Crystal, Symmetry, Case, Functional, Computed band gap [eV], measured
Zn2AsBr, #156, -1.5% (11-20) biaxial strain, DFT-LDA, 0.00, -
CaWO3, #221, external pressure of 4 GPa, DFT (r2SCAN), 0.00, -
Mo4FeNiB4, #12, -, DFT (PBE), 0.00, -
Mn2PtNi, #47, -, DFT (r2SCAN), 0.00, -
Ba2ZrPbO6, #225, +0.75% (111) biaxial strain, PBE0@PBE, 4.52, -
WMo3Se2Te6, Imm2, -, vdW-DF-cx, 0.67, -
Hf2Zr4CS5, #156, -, DFT-LDA, 0.00, -
Cd2SSe, #156, +3% uniaxial deformation along [0001], GW (G0W0@LDA), 1.04, -
Hf3ZrO8, #38, +1.6% (100) biaxial strain, DFT (PBEsol), 4.38, -
half-Heusler ScNiBi, -, -0.8% (001) biaxial strain, GW (G0W0@PBE), 0.47, -
InSb, #216, in the unit cell of GaSb, DFT (PBE), 0.57, "unstrained InSb (zincblende, F-43m): band gap = 0.18 eV (298 K)"
Mo2N, #141, +3.6% (001) biaxial strain, DFT (PBEsol), 0.00, "unstrained Mo2N (phase not stated): band gap = 0 eV (a metal, no gap)"